alpha-quartz silicon dioxide, vacant Si site next to a C substitutional on Si, charge -3, spin 1/2, about C1 symmetry, nucleus: O with 2 Si at 1.60 to 1.62 Å, part of the defect, 3.67 Å from the atom with the most spin by r2SCAN on HSE06 geometries (remark: HSE06, which gave the structure, may spread the hole too far; in a test radical the isotropic part was over 25% off the all-electron value) => ¹⁷O isotropic hyperfine coupling constant 0.08 MHz, ¹⁷O anisotropic hfi parameter (A∥ − a)/2 -0.16 MHz
ruthenium (0001) bearing a complete H adlayer in the fcc positions, N atom (in C6H18N3Sn; bonded to 2 C and Sn; one of 2 alike) of reacted Sn(NMe2)4 (split into C6H18N3Sn (on Ru) and C2H7N (with H from the slab, with no bond to the surface)), adsorption density 0.99 nm⁻² by PBEsol ΔSCF on r2SCAN+rVV10 geometries (remark: not checked against measurements; other products may be lower; a charge-transfer final state, so the main line may lie higher) => N 1s core-level shift (CLS) from N bonded to 2 C and one Sn in the isolated Sn(NMe2)4 molecule, aligned to the vacuum level by adding the adsorbate-free slab's work function -0.95 eV
dissociative electron ionisation of an isolated SiH2(OH) molecule giving neutral SiH(OH), H⁺ and 2 outgoing electrons by ωB97M-V//ωB97X-D3(BJ) (remark: not checked against measurements) => 0 K thermochemical threshold energy 15.68 eV
hydroxylated anatase TiO2(001), with 4.7 terminal OH per nm², reaction O-H* + AlMe3 → O-AlMe2* + CH4 (first ligand exchange), 1.28 nm² cell by RPBE//r2SCAN+rVV10 (remark: not checked against measurements; includes a rearrangement after desorption; other bonds change too) => energy required to desorb the gaseous product -0.37 eV
amorphous Si3N4 surface with 4.3 NH2 nm⁻² and 4.3 NH nm⁻², HfCl4 adsorbed on a full inhibitor layer of acetic acid (bound by AcOH + NH2* → C2H3O2* + NH3; 4.3 per nm²), less one molecule per cell,, at a gas pressure of 10 Pa, in a 1.16 nm² simulation cell by transition-state theory on rev-vdW-DF2//r2SCAN+rVV10 (remark: not checked against measurements; one patch of a glass that a learned potential made; the slab has a lower form; with estimated vibrations) => log10 of the fractional coverage of physisorbed or chemisorbed intact molecules in equilibrium with the gas at 250 °C, not counting reactions 0.0
amorphous InGaZnO4 surface with OH at an areal density of 6.9 nm⁻², N atom (bonded to 2 C and Hf, and to Ga of the surface) of intact adsorbed Hf(NMe2)4, adsorption density 0.86 nm⁻² by PBEsol ΔSCF on r2SCAN+rVV10 geometries (remark: its lab check passed, but had no case like this; one small patch, and a learned potential made the glass; the surface is metastable, as it has a lower form) => N 1s binding energy (referenced to the vacuum level of the adsorbate-free surface, calibrated to one measured line) 403.52 eV
a-InGaO (In:Ga = 1:1), O atom (neighbours In at 2.04 Å (which has 6 O), In at 2.14 Å (5 O), In at 2.15 Å (7 O); 3.4 Å from the defect) at an O vacancy (charge 0; the missing O was bonded to 1 In and 2 Ga; nearest metals Ga at 1.4 Å, Ga at 1.6 Å, In at 2.6 Å, In at 3.8 Å and In at 3.9 Å), spectral broadening 1 eV, measured ZnO peak used as the energy calibration standard by LAK with a full core hole on r2SCAN geometries (remark: not checked against measurements; a learned potential made the glass) => σ_peak (O K-edge absorption, 1st of 5 peaks) 1.21 Mb, O K-edge absorption cross section at the 2nd of 5 peaks 0.66 Mb, O K-edge absorption cross section at the 3rd of 5 peaks 0.72 Mb, photoabsorption cross-section σ at O K-edge peak 4 of 5 0.46 Mb, photoabsorption cross-section σ at O K-edge peak 5 of 5 0.36 Mb
wurtzite gallium(III) nitride (#186), Ni substitutional on Ga, charge -1, spin 1, about C1 symmetry, nucleus: Ni with 4 N at 2.01 to 2.03 Å, part of the defect and with the most spin by HSE06 hybrid DFT (remark: transition-metal guests' couplings missed their lab check; much of the isotropic part may be the PAW potential's error; the orbital term is left out, and may be large) => smallest-magnitude principal value of the ⁶¹Ni hyperfine tensor 29.2 MHz, intermediate-magnitude principal value of the ⁶¹Ni hyperfine tensor 44.8 MHz, ⁶¹Ni principal hyperfine coupling constant (largest in magnitude) 75.5 MHz, core-polarization contribution to the ⁶¹Ni isotropic hyperfine coupling constant 83.3 MHz